Simulation summary

substrate-free ZrO2 film 6 cation layers thick, cut parallel to the (-101) plane of the monoclinic P21/c crystal, bare surfaces by one-shot HSE06 on r2SCAN+rVV10 orbitals and geometries (remark: this method missed its lab check; the k-mesh can miss a band edge) → depth of the bulk valence band maximum below the average of the two surface vacuum levels 7.50 eV
substrate-free HfO2 film 5 cation layers thick, cut parallel to the (111) plane of the monoclinic P21/c crystal, bare 2×1 slab by one-shot HSE06 on r2SCAN+rVV10 orbitals and geometries (remark: this method missed its lab check; the k-mesh can miss a band edge) → depth of the bulk valence band maximum below the average of the two surface vacuum levels 8.10 eV
isolated slab with 6 metal-atom layers built from bulk antipolar Pbca Hf0.5Zr0.5O2 in the (010) orientation, indices for lattice parameters 10.0, 5.2 and 5.1 Å, cation planes alternately Hf and Zr, ε_biaxial = -3%, pristine surfaces by one-shot HSE06 on r2SCAN+rVV10 orbitals and geometries (remark: this method missed its lab check; the k-mesh can miss a band edge) → depth of the bulk valence band maximum below the average of the two surface vacuum levels 8.89 eV